Simulation summary

At the PBEsol0 level, the Ga_{Fe} defect in beta-ferrous sulfate (1/8 substitution) shows a calculated gap between filled and empty levels of 0.703 eV, a net spin moment of the cell of 27 μB and a largest spin moment on one atom of 3.609 μB.